Calculated properties

| formula | case | method | remark | total electron-impact ionization cross section at 8 eV [Å²] | total electron-impact ionization cross section at 10 eV [Å²] | total electron-impact ionization cross section at 12 eV [Å²] | total electron-impact ionization cross section at 15 eV [Å²] | total electron-impact ionization cross section at 20 eV [Å²] | total electron-impact ionization cross section at 30 eV [Å²] |
|---|---|---|---|---|---|---|---|---|---|
| gaseous Rh(Me-amd)(CO) | name: carbonyl(N,N'-dimethylacetamidinato)rhodium | binary-encounter-Bethe (BEB) theory on G0W0 levels//ωB97X-D3(BJ) | not checked against measurements | 0.270 | 1.47 | 2.98 | 5.55 | 11.0 | 18.8 |
| gaseous WI2 | name: tungsten diiodide | binary-encounter-Bethe (BEB) theory on G0W0 levels//ωB97X-D3(BJ) | not checked against measurements | 0.0302 | 0.538 | 2.61 | 6.20 | 10.5 | 15.2 |
| gaseous V(OH)(OEt)3 | name: triethoxo(hydroxo)vanadium | binary-encounter-Bethe (BEB) theory on Hartree-Fock orbitals with an ωB97M-V threshold | not checked against measurements | 0.0100 | 0.147 | 0.292 | 1.70 | 6.35 | 14.3 |
| gaseous HfCp | name: (cyclopentadienyl)hafnium | binary-encounter-Bethe (BEB) theory on G0W0 levels//ωB97X-D3(BJ) | not checked against measurements | 1.66 | 3.36 | 5.16 | 7.55 | 11.2 | 15.8 |
| gaseous SnH(NH2)2 | name: diamidohydridotin | binary-encounter-Bethe (BEB) theory on G0W0 levels//ωB97X-D3(BJ) | not checked against measurements | 0.0416 | 0.383 | 1.10 | 2.55 | 4.96 | 8.08 |
| gaseous ScCp2(SiH3) | name: bis(cyclopentadienyl)(silyl)scandium | binary-encounter-Bethe (BEB) theory on Hartree-Fock orbitals with an ωB97M-V threshold | not checked against measurements | 0.0921 | 1.10 | 3.07 | 6.33 | 12.5 | 21.4 |
| gaseous MoCpCl2 | name: dichloro(cyclopentadienyl)molybdenum | binary-encounter-Bethe (BEB) theory on G0W0 levels//ωB97X-D3(BJ) | not checked against measurements | 0.0249 | 0.400 | 1.71 | 5.00 | 10.5 | 17.8 |
| gaseous GaH(AsH3) | name: (arsine)hydridogallium | binary-encounter-Bethe (BEB) theory on G0W0 levels//ωB97X-D3(BJ) | not checked against measurements | 0.0584 | 0.719 | 1.63 | 3.15 | 5.62 | 8.43 |
| gaseous Sc(MeCp)2 | name: bis(methylcyclopentadienyl)scandium | binary-encounter-Bethe (BEB) theory on G0W0 levels//ωB97X-D3(BJ) | not checked against measurements | 0.735 | 2.40 | 4.24 | 8.23 | 15.7 | 26.2 |
| gaseous TiCpMe | name: (cyclopentadienyl)(methyl)titanium | binary-encounter-Bethe (BEB) theory on G0W0 levels//ωB97X-D3(BJ) | not checked against measurements | 0.226 | 1.01 | 2.27 | 4.67 | 8.93 | 14.9 |